Calculated properties

When MnVAsO6 [P-31c] is calculated with r2SCAN+U, the Vzz(O) is 7.05 ×10²¹ V/m², the asymmetry parameter of the electric field gradient at O is 0.84, the modulus of the oxygen nuclear quadrupole coupling e²Qq/h is 4.36 MHz and the position of the highest-frequency peak in the oxygen NQR spectrum is 1.18 MHz.
When Zn6HfY2 [P6/mmm, #191] is calculated with r²SCAN, the Vzz(Y) is -3.20 ×10²¹ V/m², the asymmetry parameter of the electric field gradient at Y is 0.00, the Vzz(Hf) is -19.4 ×10²¹ V/m², the asymmetry parameter of the electric field gradient at Hf is 0.00, the modulus of the hafnium nuclear quadrupole coupling e²Qq/h is 1585 MHz and the position of the highest-frequency peak in the hafnium NQR spectrum is 340 MHz.
We ran r2SCAN+rVV10 on C8H10N2OS [P-1, #2] and found that its Vzz(O) is 16.9 ×10²¹ V/m², its asymmetry parameter of the electric field gradient at O is 0.77, its modulus of the oxygen nuclear quadrupole coupling e²Qq/h is 10.5 MHz, its position of the highest-frequency peak in the oxygen NQR spectrum is 2.88 MHz, its Vzz(S) is 21.9 ×10²¹ V/m² and its asymmetry parameter of the electric field gradient at S is 0.32.
We ran r2SCAN+U on BaSr7MnTi7O24 [R3m] and found that its Vzz(Ba) is -0.60 ×10²¹ V/m², its asymmetry parameter of the electric field gradient at Ba is 0.00, its modulus of the barium nuclear quadrupole coupling e²Qq/h is 3.43 MHz, its position of the highest-frequency peak in the barium NQR spectrum is 1.71 MHz, its Vzz(Mn) is 0.101 ×10²¹ V/m² and its asymmetry parameter of the electric field gradient at Mn is 0.00.
We ran r²SCAN on CuNi3La2 [Fmmm, #69] and found that its Vzz(Cu) is 5.93 ×10²¹ V/m², its asymmetry parameter of the electric field gradient at Cu is 0.04, its modulus of the copper nuclear quadrupole coupling e²Qq/h is 31.5 MHz and its position of the highest-frequency peak in the copper NQR spectrum is 15.8 MHz.
When ScRhPtCu [Pmmm] is calculated with r²SCAN, the Vzz(Sc) is -0.99 ×10²¹ V/m², the asymmetry parameter of the electric field gradient at Sc is 0.30, the modulus of the scandium nuclear quadrupole coupling e²Qq/h is 5.25 MHz, the position of the highest-frequency peak in the scandium NQR spectrum is 1.11 MHz, the Vzz(Rh) is -7.48 ×10²¹ V/m² and the asymmetry parameter of the electric field gradient at Rh is 0.01.
When ZnBi2O5 [Pbca, #61] is calculated with r²SCAN, the Vzz(Zn) is -4.98 ×10²¹ V/m², the asymmetry parameter of the electric field gradient at Zn is 0.57, the modulus of the zinc nuclear quadrupole coupling e²Qq/h is 14.7 MHz and the position of the highest-frequency peak in the zinc NQR spectrum is 4.17 MHz.
When C10H14B2CdCl4N2O4 [P-1, #2] is calculated with r2SCAN+rVV10, the Vzz(Cd) is -2.43 ×10²¹ V/m² and the asymmetry parameter of the electric field gradient at Cd is 0.21.